Computed values

Task: estimate the DD-RSH-CAM result for Ag in an interstitial position (Agᵢ) in 2H-tungsten disulfide (remark: a lower state may be missing; a further charge may be stable; this method missed its lab check).
Answer: highest stable charge 1 e and lowest stable charge 0.00 e